Calculated properties

zirconium silicon sulfide (ZrSiS) [P4/nmm] / r2SCAN / density: 4.90 g/cm³ / energy above competing phases: -101 meV/atom / cohesive energy: 5.79 eV/atom / states at Fermi level: 0.12 per eV per atom; vs experimental value: density = 4.91 g/cm³ (tetragonal, directly measured density)
MgNiCu [Imma] / the RPA on formation and cohesion (on r2SCAN's orbitals) / formation energy by the RPA: -0.15 eV per atom / cohesive energy by the RPA: 3.11 eV per atom
Ni3IrAs3Se5 [P1], (100) facet, slab: large / BEEF-vdW, on RPBE's structures / adsorption energy of H by BEEF-vdW: -0.39 eV / adsorption energy of S by BEEF-vdW: 0.01 eV / adsorption energy of H less that of S by BEEF-vdW: -0.41 eV
BaMgH3Br [Pnma] / r2SCAN0 / theoretical band gap: 5.4 eV